According to HSE06 hybrid DFT, NaO3 (P21) (at 20 GPa) (remark: doubtful: the cell's symmetry or starting geometry may have kept it from a lower structure) has a density of states within about 0.2 eV of the Fermi energy of 0.258 states/eV per atom.
At the HSE06 hybrid DFT level, tetragonal CaZn2GaSi (I4mm, #107) shows a C33 of 159.9 GPa, a C44 of 59.09 GPa, a Poisson's ratio (Hill) of 0.189, a longitudinal wave velocity of the polycrystalline aggregate of 5.359 km s⁻¹, a vt (polycrystal) of 3.318 km s⁻¹ and an elastic Debye temperature θD of 410.4 K.
At the r2SCAN meta-GGA level, TiCu7 (Fm-3m) shows a ρ_calc of 8.376 g/cc, a mean nearest-neighbour (NN) spacing of 2.585 angstrom, a unit cell dimension a of 7.311 angstrom and a mean distance between the copper site and the 12 closest atoms of 2.585 angstrom.
According to MS2, cubic Sr2AgAs (Fm-3m, #225) has a ΔEf of -0.7 eV/atom.
According to DFT (PBEsol), tetragonal ordered AlP0.2As0.8 (I-4, #82) (remark: without LO-TO splitting) has a highest optical phonon frequency at Γ of 406 cm-1.
According to DFT (PBEsol), tetragonal PtAu2Zn (P4mm, #99) has a density of states within about 0.2 eV of the Fermi energy of 0.293 states/eV per atom, a mean magnitude of the group velocity on the Fermi surface of 9.905 10⁵ m/s, a G_Hill of 39.77 GPa, a Young's modulus (Voigt–Reuss–Hill average) of 111.2 GPa, a C11 of 254.6 GPa and a C12 of 132.4 GPa.
At the PET-OMat-S (machine-learned potential) level, trigonal ordered Hg0.25Zn0.75Se0.75Te0.25 (P3m1, #156) shows a ΔEf of -0.5 eV/atom.
At the r2SCAN meta-GGA level, rhombohedral Be3ZnS2Se2 (R3m, #160) (-3% (0001) biaxial strain) shows an out-of-plane strain normal to (0001) of 1.324 %.
At the SevenNet-l3i5 (machine-learned potential) level, MgSc3O (Pmmm) (remark: doubtful: it relaxed to a cell whose proportions differ from the given one's by over 8%) shows a lowest ω_opt(Γ) (< 0 if imaginary) of 106.7 cm-1.
According to PET-OMat-S (machine-learned potential), orthorhombic Pd5Mg (Cmmm, #65) has a lowest ω_opt(Γ) (< 0 if imaginary) of 113.0 cm-1.
At the PET-OMAD-S (machine-learned potential) level, tetragonal Sc2InAlC (P4/mmm, #123) shows a ΔEf of -0.5 eV/atom.
At the r2SCAN-L level, chalcopyrite-type CuPN2 (-2.4% (110) biaxial strain) shows a ΔE vs. the undeformed cell of 15.14 meV/atom and a mean in-plane stress σ∥ (positive = tensile) of -10.30 GPa.